In₂CTe (space group R3m, #160), ε_biax = +1.5% in the (0001) plane, all other strains zero by PBEsol => mean nearest-neighbor separation 2.376 angstrom, shortest In–neighbor distance in the first coordination shell 2.178 angstrom, distance from In to its farthest first-shell neighbor 2.337 angstrom
Li₂TiWO₆ (space group R3, #146), uniaxial ε_[0001] = -2.25%, ε_⊥ = 0 by PBE => mean nearest-neighbor separation 1.888 angstrom, shortest Li–neighbor distance in the first coordination shell 2.032 angstrom, distance from Li to its farthest first-shell neighbor 2.268 angstrom